DFT results

PBEsol ΔSCF on r2SCAN+rVV10 geometries run on monoclinic HfO2(001) after fluorination, with 7.6 F atoms/nm² in bridge sites, surface Hf atom (bonded to 4 O and 2 F, and to S of the adsorbate; 1.0 Å below the adsorbate-free surface's top heavy atom) beside intact adsorbed H2S, coverage 0.95 per nm² (remark: its lab check passed, but had no case like this; one of several forms of this termination; the surface is metastable, as it has a lower form; its calibration, in a metal, may not carry over; less sure for a transition metal in a compound) finished: core-level Hf 4f7/2 binding energy (from the vacuum level of the adsorbate-free surface, calibrated to one measured line) = 22.21 eV